Computed values

Task: estimate the PBE result for Al₂NP in P-4m2, tetragonal (on the lattice of Ga2NP).
Answer: mean distance to the nearest neighbour 2.146 Å and mean distance from the Al site to its 4 nearest neighbours 2.189 Å

Task: estimate the PBEsol result for a two-dimensional (2D) nanosheet of GaS (+1.6% uniaxial strain along a shortest lattice vector).
Answer: mean distance to the nearest neighbour 2.329 Å, height between the outermost atoms 4.585 Å, shortest distance from Ga to its first shell of neighbours 2.329 Å, longest distance from Ga to its first shell of neighbours 2.433 Å and transverse strain in the plane -0.423 %